{"compound": "KSi", "space_group": "#218", "system": "evaluated at temperature T = 300 K", "method": "r²SCAN", "50% quantile of the κL-weighted phonon frequency distribution [cm⁻¹]": 27, "90% quantile of the κL-weighted phonon frequency distribution [cm⁻¹]": 58}
{"compound": "Mn₂CrGeS₆", "space_group": "#146", "system": "evaluated at temperature T = 600 K", "method": "r²SCAN", "50% quantile of the κL-weighted phonon frequency distribution [cm⁻¹]": 57, "90% quantile of the κL-weighted phonon frequency distribution [cm⁻¹]": 147}
{"compound": "TiRu₇O₁₆", "space_group": "#71", "system": "evaluated at temperature T = 300 K", "method": "r²SCAN", "50% quantile of the κL-weighted phonon frequency distribution [cm⁻¹]": 73, "90% quantile of the κL-weighted phonon frequency distribution [cm⁻¹]": 207}
{"compound": "Bi₂MgPdO₆", "space_group": "#14", "system": "evaluated at temperature T = 300 K", "method": "r²SCAN", "50% quantile of the κL-weighted phonon frequency distribution [cm⁻¹]": 41, "90% quantile of the κL-weighted phonon frequency distribution [cm⁻¹]": 155}
{"compound": "Sr₂PbF₆", "space_group": "#71", "system": "evaluated at temperature T = 300 K", "method": "r²SCAN", "50% quantile of the κL-weighted phonon frequency distribution [cm⁻¹]": 39, "90% quantile of the κL-weighted phonon frequency distribution [cm⁻¹]": 174}
{"compound": "Ca₂ZnP₂", "space_group": "#36", "system": "evaluated at temperature T = 300 K", "method": "r²SCAN", "50% quantile of the κL-weighted phonon frequency distribution [cm⁻¹]": 55, "90% quantile of the κL-weighted phonon frequency distribution [cm⁻¹]": 178}
{"compound": "Sr₂PtTiO₆", "space_group": "#14", "system": "evaluated at temperature T = 600 K", "method": "r²SCAN", "50% quantile of the κL-weighted phonon frequency distribution [cm⁻¹]": 76, "90% quantile of the κL-weighted phonon frequency distribution [cm⁻¹]": 301}
{"compound": "Cu4CdZnSn2S8", "space_group": "P-42m", "system": "at 300 K", "method": "r²SCAN", "50% quantile of the κL-weighted phonon frequency distribution [cm⁻¹]": 33, "90% quantile of the κL-weighted phonon frequency distribution [cm⁻¹]": 71}